DFT results

Within PBEsol ΔSCF on r²SCAN+rVV10 geometries, a surface O atom (bonded to 2 Hf, and to Ti of the adsorbate; 0.2 Å above the adsorbate-free surface's top heavy atom) beside reacted TiI4 (split into I3Ti (on Hf and O) and I (on Hf)) on clean monoclinic HfO2(-111) surface (coverage 0.76 × 10¹⁴ cm⁻²) (remark: its lab check passed, but had no case like this; other products may be lower) is found to have an O 1s BE (vs. E_vac of the adsorbate-free surface, one-point calibration to experiment) of 536.25 eV and an O 1s chemical shift referenced to the substrate's own O 1s line of 0.60 eV.
A surface O atom (bonded to H and 2 Al, and to Fe of the adsorbate; donating 2 H bonds to O; 0.1 Å above the adsorbate-free surface's top heavy atom) beside the adsorbed product of the step Fe(CO)5 → Fe(CO)4* + CO on hydroxyl-covered (0001) face of alpha-Al2O3 bearing 15.3 bridged OH groups per square nanometre (coverage 0.73 × 10¹⁴ cm⁻²) was studied in HSE06 ΔSCF on r²SCAN+rVV10 geometries (remark: its lab check passed, but had no case like this; the product may have lower forms; less sure, as electrons probably drifted into a level that the hole pulls down), where its O 1s BE (vs. E_vac of the adsorbate-free surface, one-point calibration to experiment) equals 535.77 eV and its O 1s chemical shift referenced to the substrate's own O 1s line equals 1.61 eV.
A surface O atom (bonded to Si, and to Al of the adsorbate; 0.4 Å below the adsorbate-free surface's top heavy atom; one of 2 alike) beside the adsorbed product of the step O-H* + O-AlCl2* → (O)2AlCl* + HCl (earlier: AlCl3 monomer binds at O-H and loses Cl as HCl) on SiO2(101) (α-cristobalite, single SiOH: 4.9 nm⁻²) (coverage 0.61 × 10¹⁴ cm⁻²) was studied in r²SCAN ΔSCF on r²SCAN+rVV10 geometries (remark: its lab check passed, but had no case like this; the product may have lower forms), where its O 1s BE (vs. E_vac of the adsorbate-free surface, one-point calibration to experiment) equals 537.13 eV, its O 1s chemical shift referenced to the substrate's own O 1s line equals -0.84 eV, its O 1s core-level shift excluding final-state screening, relative to the same line of the substrate equals -0.75 eV and its O 1s core-level shift from the substrate line (final-state part only) equals -0.09 eV.
An O atom (in HO2; bonded to O, and to Ti of the surface; accepting an H bond from O) of the adsorbed product of the step OH* + H2O2 → OOH* + H2O on surface-hydroxylated anatase TiO2(001) (4.7 OH_t/nm²) (coverage 0.78 × 10¹⁴ cm⁻²) was studied in PBEsol ΔSCF on r²SCAN+rVV10 geometries (remark: the real surface's full reconstruction is left out; the product may have lower forms; less sure, as electrons probably drifted into a level that the hole pulls down), where its O 1s BE (vs. E_vac of the adsorbate-free surface, one-point calibration to experiment) equals 538.03 eV and its O 1s chemical shift referenced to the substrate's own O 1s line equals 2.35 eV.